Formula & Symmetry & Case & Method & Result \\
\hline
Y3Rh2Si3 & Cmcm & r2SCAN structure, axes a < b < c & LAK & Sharvin conductance per unit area through the (001) plane 0.196 ×10¹⁵ S/m²; Sharvin conductance per unit area through the (100) plane 0.326 ×10¹⁵ S/m²; Sharvin conductance per unit area through the (010) plane 0.224 ×10¹⁵ S/m²; Sharvin conductance per unit area through the (110) plane 0.318 ×10¹⁵ S/m²; Sharvin conductance per unit area through the (101) plane 0.323 ×10¹⁵ S/m²; Sharvin conductance per unit area through the (011) plane 0.227 ×10¹⁵ S/m² \\
SrCu$_2$Ga & No. 166 & DFT-r2SCAN optimised crystal structure & PBEsol & Sharvin conductance per unit area through the (0001) plane 0.279 ×10¹⁵ S/m²; Sharvin conductance per unit area through the (10$\bar{1}$0) plane 0.729 ×10¹⁵ S/m²; Sharvin conductance per unit area through the (11$\bar{2}$0) plane 0.715 ×10¹⁵ S/m²; Sharvin conductance per unit area through the (10$\bar{1}$1) plane 0.717 ×10¹⁵ S/m² \\